Calculated properties

trigonal MgCl2(0001) with an orthorhombic YGe(001) overlayer was studied in r²SCAN+rVV10 with HSE06 band edges (remark: this method failed a lab check: a barrier's change between two metals on one substrate), where its Schottky barrier Φn equals 0.669 eV and its Schottky barrier Φp equals 6.33 eV.
Within r²SCAN with HSE06 band edges, a Ba3Au electrode on a-HfO2 (remark: a learned potential made the glass; doubtful) is found to have a Schottky barrier Φp of 4.62 eV.
Within r²SCAN+rVV10, a cubic CdTe(100)/cubic BaS(100) junction is found to have a W_sep of 0.607 J/m2, a minimum distance across the interface d_min of 2.59 Å and an interfacial dipole energy of 1.56 eV.
monoclinic B4C(010) with an orthorhombic Hf3AlN(001) overlayer was studied in r²SCAN+rVV10 with HSE06 band edges (remark: this method failed a lab check: a barrier's change between two metals on one substrate), where its Schottky barrier Φn equals 1.94 eV and its Schottky barrier Φp equals 1.84 eV.
HfTi2W in F-43m was studied in r²SCAN, where its bulk modulus K equals 143 GPa.
Nb(110) on a MgO(110) substrate was studied in r²SCAN+rVV10 (remark: this method failed a lab check: a work of adhesion's change between two substrates), where its W_sep equals 2.17 J/m2, its metal–substrate work of adhesion Wa (not exceeding 2σ_metal) equals 2.17 J/m2 and its wetting angle θ equals 97.2 deg.
Within r²SCAN+rVV10 with HSE06 band edges, cubic Si(111) with a face-centered cubic Pt(111) overlayer (remark: this method failed a lab check: a barrier's change between two metals on one substrate) is found to have a Schottky barrier Φn of 0.742 eV and a Schottky barrier Φp of 0.374 eV. When Pt on Si is measured, the Schottky barrier for electrons is 0.9 eV (300 K, n-type; average where reported values spread) and the Schottky barrier for holes is 0.25 eV (300 K, p-type).
Within r²SCAN, a Sb3Ta electrode on a-Al2O3 (remark: a learned potential made the glass) is found to have a work function of the separated electrode of 4.49 eV and an unrelaxed work of separation of 0.208 J/m2.
BL NbMoS4 was studied in r²SCAN+rVV10 (remark: this method failed a lab check: work of separation), where its work of separation W_sep equals 0.382 J/m2.
Within r²SCAN+rVV10 with HSE06 band edges, Pm-3m NdZn(110) on Pbca HfO2(011) (remark: this method failed a lab check: a barrier's change between two metals on one substrate; 4f levels left out) is found to have a Schottky barrier Φn of 1.34 eV and a Schottky barrier Φp of 4.67 eV.
Within a dielectric-dependent hybrid + spin-orbit coupling, a BiAl0.25Ga0.75O3/NaSbO3 heterostructure on a (001) SrTiO3 substrate (remark: this method failed a lab check: barrier for electrons) is found to have a conduction band offset of NaSbO3 with respect to BiAl0.25Ga0.75O3 of -1.36 eV.
TaB2 on top of In2AsP(110) was studied in r²SCAN with HSE06 band edges (remark: this method failed a lab check: a barrier's change between two contacts on one III–V crystal; this method failed a lab check: a barrier's change between two nitrides or other such compounds on Si or Ge), where its Schottky barrier Φn equals 0.146 eV and its Schottky barrier Φp equals 0.604 eV.
a hexagonal Ru7B3(0001)/cubic Rb2SnCl6(111) junction was studied in r²SCAN+rVV10 (remark: this method failed a lab check: work of separation), where its W_sep equals 1.24 J/m2.
Within r²SCAN with HSE06 band edges, Mg on top of InP(110) (remark: this method failed a lab check: a barrier's change between two contacts on one III–V crystal; this method failed a lab check: a barrier's change between two nitrides or other such compounds on Si or Ge) is found to have a Schottky barrier Φn of 0.0296 eV and a Schottky barrier Φp of 1.31 eV.
CdTe/Cd0.875Mg0.125Te on CdTe(110) was studied in HSE06 + spin-orbit coupling, where its conduction band offset of Cd0.875Mg0.125Te with respect to CdTe equals 0.104 eV, its valence band offset of CdTe with respect to Cd0.875Mg0.125Te equals 0.0768 eV, its computed energy gap of CdTe equals 1.27 eV and its computed energy gap of Cd0.875Mg0.125Te equals 1.45 eV.
Within HSE06 with r²SCAN's spin-orbit shift, Bi2Te2S on Sb2Te3 is found to have a computed energy gap of Sb2Te3 of 0.718 eV.
a cubic RbF(100)/tetragonal ThOS(001) junction was studied in r²SCAN+rVV10 with HSE06 band edges, where its valence band offset of RbF with respect to ThOS equals -1.64 eV and its conduction band offset of RbF with respect to ThOS equals 4.26 eV.
Within r²SCAN+rVV10, a fluorite-type PtIn2(111)/ε-GaSe(0001) junction is found to have a minimum distance across the interface d_min of 3.11 Å and an interfacial dipole energy of 0.0651 eV.
Within r²SCAN+rVV10, a trigonal HfS2(0001)/zinc-blende BN(100) junction, lattice match 2 is found to have a W_sep of 0.358 J/m2, a minimum distance across the interface d_min of 2.92 Å and an interfacial dipole energy of 0.234 eV.
Within a learned potential, on a structure that the potential relaxed and DFT didn't, MgHf2Ti2Hg4B4 in P-3m1, trigonal is found to have a MLIP-relaxed volume (no DFT relaxation) of 15.01 Å3/atom, a MLIP formation energy (MLIP-relaxed structure, no DFT relaxation) of -0.575 eV atom⁻¹ and a ML-potential decomposition energy (negative if stable, structure relaxed by the potential and not by DFT) of 31 meV atom⁻¹.
The (001) surface of TmNi2RuBe2 in Cmmm (no spin) was studied in DFT-LDA, where its surface energy per unit area equals 2.58 J/m2.
the Sr2SiB2O7 (101) surface in P-421m, tetragonal was studied in r²SCAN, where its surface energy per unit area equals 0.84 J/m2.
Within r²SCAN+rVV10 with HSE06 band edges, a cubic NaBr(110)/tetragonal AgGaSe2(101) junction is found to have a valence band offset of NaBr with respect to AgGaSe2 of -1.79 eV and a conduction band offset of NaBr with respect to AgGaSe2 of 2.16 eV.
palmierite-type Ba3Nb2O8 in R-3m, rhombohedral was studied in r²SCAN, where its bulk modulus K equals 74 GPa.
Within r²SCAN, Fe4Co3B2 in P4/mmm, tetragonal is found to have a bulk modulus K of 207 GPa.
Within r²SCAN+rVV10, a NaCl-type TbAs(100)/cubic CaS(100) junction, lattice match 2 is found to have a minimum distance across the interface d_min of 2.99 Å and an interfacial dipole energy of 0.447 eV.
Within r²SCAN+rVV10, a face-centered cubic Al(111)/cubic C(111) junction, lattice match 4 is found to have a minimum distance across the interface d_min of 2.05 Å.
Within r²SCAN+rVV10 with HSE06 band edges, a cubic perovskite KTaO3(110)/tetragonal BaSrTi2O6(100) [perovskite (110)] junction, lattice match 2 is found to have a valence band offset of KTaO3 with respect to BaSrTi2O6 of -0.238 eV and a conduction band offset of KTaO3 with respect to BaSrTi2O6 of -0.114 eV.
Within r²SCAN+rVV10, a cubic CaO(100)/orthorhombic Sr2PdO3(001) junction is found to have a W_sep of 1.21 J/m2, a minimum distance across the interface d_min of 2.32 Å and an interfacial dipole energy of 0.563 eV.
Within r²SCAN+rVV10 with HSE06 band edges, Fm-3m KBr(100) on Pmn21 Te2SO7(010) is found to have a valence band offset of KBr with respect to Te2SO7 of 2.59 eV and a conduction band offset of KBr with respect to Te2SO7 of 3.28 eV.
Within r²SCAN+rVV10, Ima2 Ca2Al2O5(110) on I4/mmm SrO2(001) is found to have a W_sep of 0.866 J/m2, a minimum distance across the interface d_min of 1.73 Å and an interfacial dipole energy of -1.20 eV.
Within r²SCAN+rVV10, an α-CaF2(110)/orthorhombic K2SO4(001) junction is found to have a W_sep of 0.542 J/m2, a minimum distance across the interface d_min of 2.57 Å and an interfacial dipole energy of 0.722 eV.